{"compound": "the reaction Ru(hfac)2(CO)* → Ru(hfac)2* + CO* on Ru(0001)", "system": "hfac: hexafluoroacetylacetonate", "method": "rev-vdW-DF2", "remark": "a much lower path may exist", "ruthenium-carbon distance in the activated complex (bond being broken) [Å]": 3.31, "ν‡ (magnitude of the imaginary frequency, fixed slab) [cm⁻¹]": 33, "net Bader charge of the adsorbate at the transition state [e]": -1.24, "E_ZPE(TS) − E_ZPE(IS) [eV]": 0.00}